First-principles data

According to HSEsol, NiPt2Cu2Ga (space group P2/m) has a DOS within ~0.4 eV of EF of 0.283 states/eV per atom and a ΔH_mix relative to Ni3Cu2Ga (Cmmm) and Pt3Cu2Ga (Cmmm) of -25.52 meV/atom. According to LDA, TiIr3 (space group R-3m) has a DOS within ~0.4 eV of EF of 0.685 states/eV per atom.